We ran PBEsol on the (100) face of La4ThSb5 (space group I4/m) and found that its surface formation energy is 0.82 J m-2. We ran r2SCAN+D4 on the (0001) face of AlGeSe3 (space group P-31m) and found that its surface formation energy is 0.11 J m-2. We ran r²SCAN on the (010) face of Ag2SiTe2Se (space group Cmc21) and found that its surface formation energy is 0.20 J m-2. We ran r²SCAN on the (102) face of AgZn2AlTe4 (space group I-42m) and found that its surface formation energy is 0.33 J m-2. We ran r2SCAN+rVV10 on the (11-2) face of TaI4 (space group C2/m) and found that its surface formation energy is 0.20 J m-2. We ran r²SCAN on the (110) face of Lu2Hf2O7 (space group C2/m) and found that its surface formation energy is 1.35 J m-2. We ran r²SCAN on the (001) surface of Hf5VSi4 (space group P4/m) and found that its surface formation energy is 2.49 J m-2. When the (10-12) face of LiGeSbTe3 (space group P3m1) is calculated with r²SCAN, the surface formation energy is 0.20 J m-2.